Calculated properties

Within B2GP-PLYP-D3(BJ)//ωB97X-D3(BJ), the gas-phase dissociative ionization e⁻ + 2-C4F8 → CF3CFCCF3⁺ (rearranged) + F + 2 e⁻ (parent molecule: (E)-octafluoro-2-butene) (remark: this method's mean absolute error is over its lab check's limit) is found to have a thermochemical threshold energy at 0 K of 13.17 eV.
Mode I cleavage on (110) in rhodium metal (space group Fm-3m, no. 225) (cleaved between atomic layers spaced 1.34 Å apart) was studied in r2SCAN meta-GGA (remark: not checked against measurements; r2SCAN probably overstates the clean faces' magnetism), where its relaxed work of separation (both faces together, in the 1×1 cell) equals 5.25 J/m², its rigid work of separation (both faces together, unrelaxed) equals 5.46 J/m², its peak traction (in rigid separation) equals 33.7 GPa, its opening at the peak traction equals 0.55 Å and its rigid work of separation per broken bond equals 0.58 eV.
Within PBE0-D3(BJ), the gas-phase reaction AlH2(NEtMe) → AlH2(NHMe) + C2H4 (remark: not checked against measurements) is found to have an activation enthalpy at 298 K (one step) of 305.3 kJ/mol and an activation entropy at 298 K and 1 bar (one step) of 6 J/(mol K).
Within PBE0-D3(BJ)//ωB97X-D3(BJ), the gas-phase abstraction reaction of ZnCl2 with CH3 to give ZnCl and CH3Cl is found to have a reaction enthalpy at 298 K of 67.9 kJ/mol.